Simulation summary

- bare NiSi(010), in the setting Pnma, whose b is the shortest axis, surface Si atom (bonded to 4 Ni, and to O of the adsorbate; 0.1 Å above the adsorbate-free surface's top heavy atom; one of 2 alike) beside reacted O2 (split into 2 × O (on Si)), coverage 0.89 per nm²: r2SCAN+rVV10 (remark: the thin slab distorts; the surface is metastable, as it has a lower form; other products may be lower) shortest Si–Ni bond 2.28 Å, largest bond length d(Si–Ni) 2.38 Å, bond length between surface Si and adsorbate O 1.70 Å